Computed values

ωB97M(2)//PBE0-D3(BJ) gives the gas-phase reaction Hf(N(CH3)2)4 → HfH(N(CH3)2)3 + CH3NCH2 (remark: the same calculation in ωB97M-V missed its lab check on main-group barriers; the saddle lies below the separated products) an enthalpy of activation at 298 K for a single step of 170.2 kJ/mol.

PBE0-D3(BJ)//ωB97X-D3(BJ) gives the protonolysis reaction BCl₃(g) + H₂O₂(g) → BCl₂OOH(g) + HCl(g) (remark: the same calculation in ωB97M-V missed its lab check on activation energies) an activation enthalpy at 298 K relative to the separated reactants on the singlet surface of 40.1 kJ/mol.

ωB97M-V//PBE0-D3(BJ) gives the gas-phase reaction CH3NH2 → CH2NH + H2 (remark: this method missed its lab check on main-group barriers) an enthalpy of activation at 298 K for a single step of 433.7 kJ/mol.

PW6B95-D3(BJ)//ωB97X-D3(BJ) gives the gas-phase reaction HfCpCl3 + Si(OH)(OSiH3)3 → Hf(OSi(OSiH3)3)Cl3 + CpH (second reactant: a molecular model of a lone silanol; surface modeled: silica) (remark: not checked against measurements; another of the model's groups binds in the highest saddle, which may lie too low) an activation enthalpy at 298 K relative to the separated reactants on the singlet surface of 41.0 kJ/mol.